At the MS0 level, MgZrRu4 intermetallic (F-43m, cubic) (with the lattice vectors of MgZrFe4) shows a density of states within about 0.2 eV of the Fermi energy of 0.805 states/eV per atom. According to HISS+SOC, ordered Si0.5Ge0.25Sn0.25 (P3m1, trigonal) ((10-10) biaxial strain, ε = -3%) has a density of states within about 0.2 eV of the Fermi energy of 0.061 states/eV per atom. At the optB86b-vdW level, MoVS2Se2 (P3m1, trigonal) (P = 1 GPa) shows a density of states within about 0.2 eV of the Fermi energy of 0.323 states/eV per atom, a DOS spin polarization near EF of -35.61 % and a maximum spin magnetic moment on a single atom of 0.705 Bohr magnetons. At the DFT (r2SCAN) level, In4AlPSb4 (R3m, rhombohedral) shows a density of states within about 0.2 eV of the Fermi energy of 0.037 states/eV per atom, a polycrystalline shear modulus in the Voigt-Reuss-Hill approximation of 23.78 GPa, a Young's modulus E in the Hill approximation of 61.32 GPa, a second-order elastic constant C11 of 81.15 GPa, a second-order elastic constant C12 of 33.00 GPa and a second-order elastic constant C13 of 27.90 GPa.